Computed values

formula	space group	theory	result
Cs3Ag2BiBr8	P-3m1, No. 164	r²SCAN+rVV10	mean Bader basin volume (Cs) 41.7 Å³; mean Bader basin volume (Ag) 25.9 Å³; mean Bader basin volume (Bi) 21.6 Å³; mean Bader basin volume (Br) 41.9 Å³
LaNiZn2Ga	P4/mmm, No. 123	r2SCAN	mean Bader basin volume (La) 24.2 Å³; mean Bader basin volume (Ni) 14.7 Å³; mean Bader basin volume (Zn) 18.3 Å³; mean Bader basin volume (Ga) 20.4 Å³
MnNiPtIn	F-43m, No. 216	r2SCAN	mean Bader basin volume (Mn) 11.2 Å³; mean Bader basin volume (Ni) 13.5 Å³; mean Bader basin volume (Pt) 21.1 Å³; mean Bader basin volume (In) 14.8 Å³
LaCoC2	Amm2	r2SCAN	mean Bader basin volume (La) 19.4 Å³; mean Bader basin volume (Co) 13.0 Å³; mean Bader basin volume (C) 11.0 Å³
Co2Ni	I41/amd, No. 141	r2SCAN	mean Bader basin volume (Co) 10.6 Å³; mean Bader basin volume (Ni) 10.9 Å³
Sr2MgWO6	P21/c	r2SCAN	mean Bader basin volume (Sr) 15.8 Å³; mean Bader basin volume (Mg) 4.5 Å³; mean Bader basin volume (W) 8.3 Å³; mean Bader basin volume (O) 13.2 Å³
Pt2Ag13	P-1, No. 2	r2SCAN	mean Bader basin volume (Pt) 19.4 Å³; mean Bader basin volume (Ag) 16.5 Å³
La8NiAu2	C2/m, No. 12	r2SCAN	mean Bader basin volume (La) 28.8 Å³; mean Bader basin volume (Ni) 29.4 Å³; mean Bader basin volume (Au) 35.3 Å³
Rb2W2O3(O2)4·3H2O	P-1	r2SCAN	mean Bader basin volume (Rb) 25.8 Å³; mean Bader basin volume (W) 9.1 Å³; mean Bader basin volume (O) 15.2 Å³; mean Bader basin volume (H) 1.9 Å³
Th2CoNiSi4	Amm2, No. 38	r2SCAN	mean Bader basin volume (Th) 21.1 Å³; mean Bader basin volume (Co) 14.1 Å³; mean Bader basin volume (Ni) 14.2 Å³; mean Bader basin volume (Si) 16.8 Å³
Cs2PbZrO4	Pmmn	r2SCAN	mean Bader basin volume (Cs) 35.5 Å³; mean Bader basin volume (Pb) 27.9 Å³; mean Bader basin volume (Zr) 12.9 Å³; mean Bader basin volume (O) 18.9 Å³
CeCoCd	Cmcm, No. 63	r2SCAN	mean Bader basin volume (Ce) 20.1 Å³; mean Bader basin volume (Co) 16.0 Å³; mean Bader basin volume (Cd) 23.4 Å³